With r2SCAN+SOC, we obtain for neutral V_Nb in Nb₃Mo₅ in #229 (32-atom cell, Nb-rich) a defect formation energy of 4.71 eV. Calculations on a (110) slab of Ni₄Zn (about 12 Å thick ({210} on the underlying cubic axes), with Cu for the outermost Ni) with HISS yield a density of states within about 0.2 eV of the Fermi level of 0.207 states/eV per atom, a spin polarisation near the Fermi level of 0.37 % and a largest spin moment on one atom of 0.971 μB. Calculations on neutral Caᵢ in Ca₅NbN₄F₂ in #38 (36-atom cell, from the pure elements) with PBEsol yield a defect formation energy of 1.87 eV. With r2SCAN, we obtain for a neutral Sc interstitial in Ca2ScPt7P3 in I-4m2 (26-atom cell, from the pure elements) a defect formation energy of -0.14 eV. Calculations on La₂InGa in #225 with rev-vdW-DF2 yield a density of states within about 0.2 eV of the Fermi level of 0.596 states/eV per atom and a mean Fermi velocity of 3.199 10⁵ m/s. Calculations on a freestanding sheet of AsP in #166 (2 layers) with rVV10 yield an electron affinity of 4.65 eV. With r2SCAN, we obtain for Zn substituting for Ga (site 3 of 4) in In3Ga4PAs6 in Cm (1 in 12) a lattice constant a of 7.122 Å, a lattice constant b of 4.111 Å, a lattice constant c of 23.77 Å, a mean distance from the doped site to its 4 nearest neighbours of 2.474 Å and a change in volume per atom of -0.279 %. Calculations on a Cr₆Rh₅Pt(001) slab in #71 (16.7 Å film) with PBEsol (remark: doubtful: the cells may be in different spin or electronic states, so their differences needn't come from the stated change) yield a net moment of 0.16 μB per atom. Calculations on BaSr₂Mn₂Si₄O₁₄ in #5 with mBEEF yield a calculated widest gap near the Fermi level of 1.889 eV and a calculated gap between filled and empty levels of 1.889 eV. With r2SCAN+SOC, we obtain for a V₄Mo₅(110) slab in #139 (6.5 Å film) a density of states within about 0.2 eV of the Fermi level of 1.096 states/eV per atom. Calculations on neutral V_Ni (next to 4 Al, 4 Cu and 6 Ni) in Ni₃CuAl₂ in #123 (24-atom cell, from the pure elements) with PET-OMat-S (machine-learned potential) yield a defect formation energy of 1.06 eV. Calculations on a Zr₆ZnSb₂(10-10) slab in #189 (13.2 Å film) with LDA yield a work function of 4.00 eV.